{"formula": "TiPt4Se8Te2", "sg": "P3m1", "xc": "PBEsol", "near-Fermi-level density of states (DOS, window half-width ≈ 0.4 eV) [states/eV per atom]": 0.354, "maximum site-projected spin moment [μB]": 0.000}
{"formula": "InGa3B2As6", "sg": "Pm", "case": "P_As defect (site 3 of 6), sublattice concentration 1/12", "xc": "GAM", "near-Fermi-level density of states (DOS, window half-width ≈ 0.4 eV) [states/eV per atom]": 0.051}
{"formula": "Sc3ZrGe2C2", "sg": "P3m1", "case": "Mg_Sc defect (site 1 of 3), sublattice concentration 1/12", "xc": "SOGGA11", "remark": "doubtful: it includes the strain energy of another functional's geometry", "substitutional energy [eV]": 1.91}
{"formula": "BaZn3Ga4", "sg": "P4/mmm", "case": "Ge substituting for Ga, 1 in 16", "xc": "PBEsol", "near-Fermi-level density of states (DOS, window half-width ≈ 0.4 eV) [states/eV per atom]": 0.359}
{"formula": "Hf2NbS3Te3", "sg": "P3m1", "case": "Ta substituting for Nb, 1 in 4", "xc": "r2SCAN+D3(BJ)", "cell parameter a [angstrom]": 3.694, "unit-cell parameter c [angstrom]": 19.16, "atomic volume change ΔΩ/Ω0 [%]": 0.413}
{"formula": "BaPdTe", "sg": "P-6m2", "case": "neutral V_Ba defect (site 2 of 2), supercell of 36 atoms", "xc": "r2SCAN", "average outward displacement of the defect's nearest neighbors [angstrom]": 0.004, "maximum host-atom displacement [angstrom]": 0.051}
{"formula": "Co2PtAl3", "sg": "P4/mmm", "case": "(101) surface, 10.7 Å film", "xc": "HSE06", "theoretical electronic band gap [eV]": 0.00}
{"formula": "CaZn2Al2", "sg": "P4/nmm", "case": "(110)-oriented surface, 4.1 Å thick film", "xc": "LDA", "remark": "doubtful: it includes the strain energy of another functional's geometry", "surface energy per unit area [J/m^2]": 1.12}
{"formula": "YAgAl4Ge2", "sg": "R-3m", "case": "(11-20)-oriented surface, 10.5 Å thick film", "xc": "PBEsol", "work function [eV]": 4.31}
{"formula": "CaSb", "sg": "P63/mmc", "case": "(10-10) surface, 8.2 Å film", "xc": "r2SCAN", "⟨dNN⟩ [angstrom]": 3.030, "extent of the slab's atomic coordinates along the surface normal [angstrom]": 5.968, "closest atom–atom distance [angstrom]": 2.881}
{"formula": "Ti5Ga2C3", "sg": "R-3m", "case": "neutral Ga_C defect (site 2 of 2), supercell of 40 atoms", "xc": "r2SCAN", "average outward displacement of the defect's nearest neighbors [angstrom]": 0.198, "maximum host-atom displacement [angstrom]": 0.252}
{"formula": "CaBi2O4", "sg": "C2/m", "xc": "r2SCAN", "cell parameter a [angstrom]": 11.24, "b lattice parameter [angstrom]": 3.519, "unit-cell parameter c [angstrom]": 6.652}